First-principles data

Q: What does r2SCAN+rVV10 give for the reaction O-H* + SiH2I2 → O-SiH2I* + HI on SiOCH, modeled as methylated amorphous SiO2 with 2.8 Si-CH3 and 1.4 OH per nm² (1.45 nm² cell) (remark: one patch of a glass that a learned potential made; the slab may have a lower form)?
A: The length of the new Si-O bond in the product is 1.62 Å.

Q: What does r2SCAN+rVV10 give for the etch step (*Si)2(*SiH)SiF + H2O2(g) → (*Si)(*SiH)SiF(OH) + *Si(OH) (H2O2 breaking the Si-Si back bond) on Si(100)-(2×1), with one H on each dimer atom (1.18 nm² cell)?
A: The length of the new Si-O bond in the product (shorter of two) is 1.67 Å and the length of the new Si-O bond in the product (longer of two) is 1.71 Å.